DFT results

[r²SCAN+rVV10] MnN₂Sn (space group No. 33): formation energy = -0.23 eV per atom
[r²SCAN+U] FeGeO3F (space group Amm2): formation energy = -1.97 eV per atom
[r²SCAN+U] HfHgO₈V₂ (space group No. 2): formation energy = -2.40 eV per atom
[r²SCAN+U] Ni₁₅O₂₄Ti₄ (space group No. 164): formation energy = -1.79 eV per atom
[DFT-r2SCAN] Cu3Zn5Al3 (space group R3m): formation energy = -0.07 eV per atom
[rev-vdW-DF2] Lu2TiS5 (space group C2/m): formation energy = -1.77 eV per atom
[r²SCAN+rVV10] F₁₂Hg₄NOSb₂ (space group No. 216): formation energy = -1.80 eV per atom
[DFT-r2SCAN] Na4ZnO3 (space group Cc): formation energy = -1.46 eV per atom
[DFT-r2SCAN] CaTc2Ge2 (space group C2/m), no spin: formation energy = -0.35 eV per atom
[r²SCAN+rVV10] Ag₃Se₄Ta (space group No. 215): formation energy = -0.43 eV per atom
[DFT-r2SCAN] Al₂Ge₂O₇ (space group No. 15): formation energy = -2.48 eV per atom
[DFT-r2SCAN] Al₃LaO₈Pb₂ (space group No. 224): formation energy = -2.82 eV per atom
[DFT-HSE06] AsGaSZn (space group No. 160): formation energy = -0.67 eV per atom
[DFT-r2SCAN] LaSb₃Se₂Te₇ (space group No. 20): formation energy = -0.42 eV per atom
[HSEsol] zincblende manganous sulfide: formation energy = -1.21 eV per atom; vs experiment: formation enthalpy = -47.6 kcal/mol (β, sphalerite, 298 K)
[DFT-PBEsol] ScHfB4 (space group C2/m): formation energy = -1.00 eV per atom